Calculated properties

At the PBEsol level, NaLi2AgI4 (I-42m) (-4.5% uniaxial strain along [110]) shows a lowest q = 0 optical phonon frequency ν_opt (minus sign if imaginary) of 28.39 1/cm, a mean high-frequency relative permittivity of 3.540 and a long-wavelength index of refraction (isotropic average) of 1.881.
According to PET-MAD-S 1.6+D3(BJ) (machine-learned potential), Ga9NAs8 (No. 157) ((10-10) in-plane biaxial strain of +2.4%, no out-of-plane cell relaxation) has an E_strain of 12.58 meV atom⁻¹ and a direction-averaged in-plane stress σip (positive for tension) of 3.838 GPa.
At the rVV10 level, VF5 (Cc) (at 1.5 GPa) (remark: without LO-TO splitting) shows a highest optical phonon frequency at Γ of 799 1/cm.
At the vdW-DF3-opt2 level, SnZn3SSe3 (No. 25) shows a calculated Eg of 0.29 eV.
According to PET-OMat-S (machine-learned potential), ordered Cd0.5Zn0.5O (No. 160) has a κl,avg (300 K) of 7.782 W/m·K, a lattice thermal conductivity perpendicular to the c axis at 300 K of 9.400 W/m·K, a lattice thermal conductivity in the c direction at 300 K of 4.545 W/m·K and a κl,avg (300 K, no isotope scattering) of 8.024 W/m·K.
At the r2SCAN+D3(BJ)-ATM level, TiSi3C4 (No. 8) shows an electron effective mass of 0.56 mₑ.
According to PET-MAD-S 1.6 (machine-learned potential), CaMgPd6 (No. 123) has a mean atomic volume of 16.1 Å³/atom.
At the SevenNet-l3i5 (machine-learned potential) level, Mg2Sc2Zr (I4/mmm) (remark: doubtful: it relaxed to a cell whose proportions differ from the given one's by over 8%) shows a polycrystalline shear modulus in the Voigt-Reuss-Hill approximation of 18.38 GPa, an aggregate Young's modulus Y (VRH) of 48.63 GPa, a stiffness matrix element C11 of 71.58 GPa, a stiffness matrix element C12 of 28.72 GPa, a stiffness matrix element C13 of 35.98 GPa and a stiffness matrix element C33 of 68.10 GPa.
At the rVV10 level, MgSn (No. 221) (lattice fixed to that of InSn) shows a density of electronic states g(E) within roughly 0.2 eV on either side of the Fermi level of 0.516 states/eV per atom.
At the PBEsol level, KNaZn2P2 (No. 164) (remark: doubtful) shows a mean high-frequency relative permittivity of 8.652, a κl,avg (300 K) of 4.569 W/m·K, a lattice thermal conductivity perpendicular to the c axis at 300 K of 6.218 W/m·K, a lattice thermal conductivity in the c direction at 300 K of 1.271 W/m·K, a κl,avg (300 K, no isotope scattering) of 4.716 W/m·K and a long-wavelength index of refraction (isotropic average) of 2.941.
At the PBEsol level, ordered Ga0.4Al0.6P (No. 160) shows a mean atomic volume of 20.3 Å³/atom.
According to r2SCAN+D4, Al2B3N5 (No. 119) has a low-frequency dielectric constant of 9.2.
According to r2SCAN, K2LuGaO4 (P2/m) has a mean atomic volume of 13.7 Å³/atom.
According to PET-OMAD-S (machine-learned potential), BaAgI5Br (No. 1) has a mean atomic volume of 43.2 Å³/atom.
According to PBEsol+DMFT, Cr2Ir5Au (No. 139) has a calculated Eg of 0.00 eV.
According to r2SCAN, Al2NP (No. 26) has an a-axis lattice constant of 3.467 Å, a cell length b of 6.040 Å, a unit cell dimension c of 5.618 Å, a volumetric mass density of 2.793 g/cm^3 and a mean distance to the closest neighbouring atom of 2.025 Å.